DFT results

According to r²SCAN+rVV10, ilmenite-type KO3Sb has a volumetric mass density of 4.57 g/cm3, a ΔE vs. competing phases of 12 meV atom⁻¹ and an energy of cohesion of 4.29 eV/atom.